Simulation summary

- Al1 Cd1 Sb1 Te1 (01$\bar{1}$5) surface (R3m, rhombohedral): r2SCAN+rVV10 (remark: may be polar) surface energy 0.68 J/m²
- V3GaO (Cmcm): r²SCAN magnetic moment 0.00 μB per atom
- Ba1 C2 N2 S2 (C2/c, monoclinic): HSEsol computed band gap 5.04 eV
- B3 N1 Ti3 (Cmcm, orthorhombic): r2SCAN+rVV10 bulk modulus 253 GPa
- Ga2 N4 Sr3 (Pnna, orthorhombic): r²SCAN formation energy -0.79 eV per atom
- ordered TiGe$_{0.5}$Si$_{1.5}$ (Pmmn, orthorhombic), isolated Hf solute atom: r²SCAN heat of solution of Hf -1.46 eV, heat of solution of Hf at saturation 0.23 eV, change of volume by one atom of Hf 5.6 Å³
- Al2Te3 (Cc): r²SCAN volume 32.6 Å³ per atom
- Cu1 Fe2 Ni9 (113) surface (P4/mmm, tetragonal): r²SCAN surface energy 2.19 J/m²